Computed values

thermal ALD of Ru on Ru(0001) from Ru(PhEt)(chd), then O2, then H2, doses: 10 Pa for 2 s then 100 Pa for 10 s then 100 Pa for 10 s, with 5 s purges, PhEt: ethylbenzene, chd: 1,3-cyclohexadiene | a mean-field microkinetic model on r²SCAN+rVV10//rev-vdW-DF2 (worse than guessing on published processes) (remark: this model missed its lab check; the model has no sink for the precursor's carbon, so any that stays limits growth; no sign that the precursor is stable) | T_max of the ALD window (temperature scan from 50 to 400 °C): 400 °C
interstitial N at the (011) TB in C54-type TiSi2, solute coverage of one atom per 1.13 nm², a < b < c setting | PBEsol (remark: not checked against measurements; the fracture surfaces are metastable) | free-surface minus interface segregation energy per solute atom (Rice-Wang, negative = embrittling), with the most stable site on either fracture surface: -2.48 eV
TaCl5 adsorbate on a clean NiSi(010) substrate, space group Pnma (No. 62, standard setting), b shortest, undissociated, 0.89 molecules/nm² | rev-vdW-DF2 (remark: may include a relaxation of the slab itself; the thin slab distorts; the surface is metastable, as it has a lower form; at best metastable, as a reacted form is lower in r2SCAN+rVV10) | shortest Ta(adsorbate)-Ni(surface) bond length: 2.59 Å
a Si vacancy near the interface of HfO2 on Si(001), 8.5 Å into the Si from interface 1, the upper (001) face of Si against HfO2, at a site bonded to 4 Si | r2SCAN (remark: one site in one model; one charge is only metastable; the same calculation in HSE06 missed its lab check) | (+2/+1) charge transition level above the Si VBM: -0.36 eV
the gas-phase dissociative electron attachment e⁻ + CH2OH → CH2⁻ + OH, parent molecule: hydroxymethyl radical | PBE0-D3(BJ)//ωB97X-D3(BJ) (remark: not checked against measurements) | minimum energy thermochemically required for the reaction at 0 K: 3.98 eV
W (Im-3m), neutral vacancy (Vac_W) | RPBE on r²SCAN geometries (remark: not checked against measurements) | formation energy: 3.24 eV
wurtzite AlN with Zn on 16.7% of the cation sites and Si on 16.7% of the cation sites, (0001) film at -3% biaxial strain, one quasi-random Al32Zn8Si8N48 cell | PBEsol (remark: not checked against measurements) | c-axis longitudinal acoustic velocity with piezoelectric stiffening: 10.64 km s⁻¹
amorphous-phase Hf2Si2O5N2, reaction Hf-N + HF → Hf-F + H-N of one molecule with one Hf-N bond, average of 3 typical bonds | r²SCAN+rVV10 (remark: this method missed its lab check on reaction energies; a learned potential made the glass; the search is unsure in glasses with a metal; many such bonds gave no path; at some sites the attacked bond doesn't fully break) | E(product) − E(empty glass) − E(free molecule): -0.72 eV